DFT results

Q: What does DFT (LDA) give for ScInN2 in P3m1?
A: The hole eff. mass (directional harmonic avg.) is 0.407 mₑ.

Task: estimate the DFT-PBEsol result for orthorhombic Sr₂Li₂CTe in No. 31 (+0.8% uniaxial strain along [100]).
Answer: hole eff. mass (directional harmonic avg.) 0.455 mₑ, E(ε) − E(0) 0.229 meV per atom and tension-positive uniaxial stress 0.514 GPa

Q: What does rev-vdW-DF2 give for Mo4Se3Te5 in Pm (-3% biaxial strain in the (001) plane, other dimensions held) (remark: doubtful)?
A: The hole eff. mass (directional harmonic avg.) is 0.700 mₑ and the E(ε) − E(0) is 25.51 meV per atom.

Task: estimate the AM05 result for trigonal AlGa₂PAs₂ in No. 156 (+0.75% biaxial strain in the (11-20) plane).
Answer: hole eff. mass (directional harmonic avg.) 0.145 mₑ

Task: estimate the DFT-PBEsol result for Na4SSe in P4/mmm (+2% biaxial strain in the (001) plane).
Answer: hole eff. mass (directional harmonic avg.) 0.821 mₑ, E(ε) − E(0) 2.461 meV per atom and mean biaxial stress (tension positive) 1.103 GPa

Task: estimate the DFT-PBE result for tetragonal TaYO₄ in No. 115.
Answer: hole eff. mass (directional harmonic avg.) 1.407 mₑ

Q: What does DFT-PBEsol give for orthorhombic TiZrHf₂O₈ in No. 21 (+3.6% biaxial strain in the (001) plane, other dimensions held) (remark: doubtful)?
A: The hole eff. mass (directional harmonic avg.) is 2.240 mₑ.

Task: estimate the DFT-PBEsol result for CsRbBiTlCl6 in F-43m.
Answer: hole eff. mass (directional harmonic avg.) 0.166 mₑ

Q: What does PBEsol+D3(BJ) give for Al2SeS in Cm?
A: The hole eff. mass (directional harmonic avg.) is 0.433 mₑ.

Task: estimate the DFT-PBEsol result for GaAlO3 in Cm.
Answer: hole eff. mass (directional harmonic avg.) 3.810 mₑ

Task: estimate the DFT-PBE result for tetragonal VGaO₄ in No. 119.
Answer: hole eff. mass (directional harmonic avg.) 5.601 mₑ

Q: What does DFT-PBEsol give for orthorhombic GeTiO₄ in No. 65?
A: The hole eff. mass (directional harmonic avg.) is 1.641 mₑ.

Q: What does DFT-PBE give for trigonal InAlYN₃ in No. 156?
A: The hole eff. mass (directional harmonic avg.) is 0.667 mₑ.

Q: What does DFT-PBE give for monoclinic GaAl₂P₂As in No. 8?
A: The hole eff. mass (directional harmonic avg.) is 0.338 mₑ.

Task: estimate the DFT-r2SCAN result for vacancy-ordered double perovskite Rb2SnBr6 in Fm-3m (-1.5% biaxial strain in the (001) plane) (remark: doubtful).
Answer: hole eff. mass (directional harmonic avg.) 1.097 mₑ

Task: estimate the DFT (LDA) result for monoclinic Al₇GaP₈ in No. 6 (-2% uniaxial strain along [010]).
Answer: hole eff. mass (directional harmonic avg.) 0.398 mₑ

Task: estimate the DFT-PBE result for Mg2TiGeO6 in R3 (-1% biaxial strain in the (0001) plane) (remark: doubtful: the differences between the cells may be largely numerical noise or rounding).
Answer: hole eff. mass (directional harmonic avg.) 1.440 mₑ

Task: estimate the WC result for SnGeSi2O8 in Amm2.
Answer: hole eff. mass (directional harmonic avg.) 1.466 mₑ

Task: estimate the DFT-PBEsol result for tetragonal HfZrPbMgO₆ in No. 82.
Answer: hole eff. mass (directional harmonic avg.) 0.903 mₑ

Q: What does DFT-PBEsol give for rhombohedral Al₂BiScO₆ in No. 146?
A: The hole eff. mass (directional harmonic avg.) is 1.500 mₑ.

Task: estimate the DFT-PBEsol result for orthorhombic Al₄PAs₂Sb in No. 38.
Answer: hole eff. mass (directional harmonic avg.) 0.223 mₑ

Q: What does DFT-r2SCAN give for tetragonal In₂ZnS₄ in No. 82?
A: The hole eff. mass (directional harmonic avg.) is 0.489 mₑ.

Task: estimate the DFT-PBEsol result for calcite-type InBO₃ in No. 167 (-4.5% biaxial strain in the (10-10) plane).
Answer: hole eff. mass (directional harmonic avg.) 1.320 mₑ, E(ε) − E(0) 36.43 meV per atom and mean biaxial stress (tension positive) -12.32 GPa

Q: What does rev-vdW-DF2 give for orthorhombic PbBeF₄ in No. 62 (at 0.5 GPa) (remark: doubtful)?
A: The hole eff. mass (directional harmonic avg.) is 2.795 mₑ.